Calculated properties

Al4Te2SeS (space group Pm), Al-site Sn (site 1 of 4), ε_biaxial = +0.5%, strain plane (100) in the ordered-cell basis, Sn doping level 6.25% | HSE06@PBE | calculated ε(lowest unoccupied) − ε(highest occupied) 0.659 eV | net μ_spin per cell 1 Bohr magnetons | largest on-site spin moment 0.149 Bohr magnetons
Sb2STe2 (space group P3m1), S-site P (site 2 of 3), site fraction 1/9 | PBEsol+D3 | calculated ε(lowest unoccupied) − ε(highest occupied) 0.000 eV
In2GaAs3 (space group I-4m2), neutral Ga-on-In antisite, 30-atom supercell | PBEsol | calculated ε(lowest unoccupied) − ε(highest occupied) 0.000 eV
trigonal Se, Sb on a lattice site, site fraction 1/27 | PBEsol+D3 | calculated ε(lowest unoccupied) − ε(highest occupied) 0.000 eV
antifluorite Mg2Si, neutral Mg-on-Si antisite, 24-atom supercell | HSE06 | calculated ε(lowest unoccupied) − ε(highest occupied) 0.000 eV | net μ_spin per cell 0.000 Bohr magnetons | largest on-site spin moment 0.000 Bohr magnetons
TaNb2N3 (space group Cm), Nb-site Hf (site 1 of 4), site fraction 1/12 | r²SCAN | calculated ε(lowest unoccupied) − ε(highest occupied) 0.000 eV
ε-MoO3, O-site P (site 2 of 3), site fraction 1/24 | HSE06 | calculated ε(lowest unoccupied) − ε(highest occupied) 0.000 eV
MnS (space group R-3m), Fe substituting for Mn, 1 in 14 | LDA | calculated ε(lowest unoccupied) − ε(highest occupied) 0.000 eV
InGaAsSb (space group P3m1), neutral missing As atom (next to 1 Ga and 3 In), 32-atom supercell | HSE06 | calculated ε(lowest unoccupied) − ε(highest occupied) 0.000 eV
MnHgSe2 (space group Cm), Mn-site Cu, site fraction 1/8 | PBE (remark: doubtful: the moment doesn't fit the electron count, so bands are partly filled on this k-mesh) | calculated ε(lowest unoccupied) − ε(highest occupied) 0.000 eV
tungstenite (WS2) (space group P63/mmc), neutral W-on-S antisite, 24-atom supercell | rev-vdW-DF2 | calculated ε(lowest unoccupied) − ε(highest occupied) 0.000 eV
GeSi2 (space group P1), Si-site Co (site 2 of 8), site fraction 1/16 | PBEsol | calculated ε(lowest unoccupied) − ε(highest occupied) 0.000 eV
MnFe2Al (space group Immm), Fe-site Pt, biaxially strained by +0.75% in the (100) plane ({110} in cubic notation), substituted fraction 1/16 | r²SCAN | calculated ε(lowest unoccupied) − ε(highest occupied) 0.000 eV
PbSnSTe (space group R3m), Sn-site Bi, site fraction 1/7 | LDA | calculated ε(lowest unoccupied) − ε(highest occupied) 0.000 eV
ordered Ge0.75Si0.25 (space group R3m), Ge-site As (next to 4 Ge), site fraction 1/21 | GFN1-xTB (tight binding) | calculated ε(lowest unoccupied) − ε(highest occupied) 0.000 eV
In5AlAs6 (space group Cm), neutral Al interstitial, 36-atom cell | PBE | calculated ε(lowest unoccupied) − ε(highest occupied) 0.000 eV
Ge7Si5 (space group Cm), neutral missing Si atom (site 4 of 5), 36-atom supercell | PBE | calculated ε(lowest unoccupied) − ε(highest occupied) 0.000 eV
ordered CoGe0.5Si0.5 (space group P21), neutral interstitial N atom, 32-atom supercell | PBE | calculated ε(lowest unoccupied) − ε(highest occupied) 0.000 eV
In2PAs (space group P-4m2) | PBEsol | calculated ε(lowest unoccupied) − ε(highest occupied) 0.038 eV
ordered Mg0.4Zn0.6O (space group Imm2), O-site N (site 3 of 3), N doping level: 20% | HSE06+D4 | calculated ε(lowest unoccupied) − ε(highest occupied) 0.000 eV
HfSiC2 (space group P3m1), Si-site Ga (site 1 of 2), Ga doping level: 25% | AM05 | calculated ε(lowest unoccupied) − ε(highest occupied) 0.000 eV
SiGe (space group Cc), P substituting for Si (next to 3 Ge and 1 Si), 5.56% P | PBEsol | calculated ε(lowest unoccupied) − ε(highest occupied) 0.000 eV
ordered Sn0.2Si0.8C (space group R3m), C-site B (site 1 of 5), B doping level: 20% | MS2 | calculated ε(lowest unoccupied) − ε(highest occupied) 0.000 eV
RuNiSi2 (space group Pmn21), Al substituting for Si (site 2 of 2), 25% Al | mBJ | calculated ε(lowest unoccupied) − ε(highest occupied) 0.000 eV